First-principles data

[DFT-r2SCAN] Bi4Au3O12 (Im-3): elastic constant (C11) = 232 GPa, elastic constant (C12) = 92.9 GPa, elastic constant (C44) = 46.1 GPa
[DFT-r2SCAN] Ag4P2S7 (No. 15): elastic constant (C46) = -3.1 GPa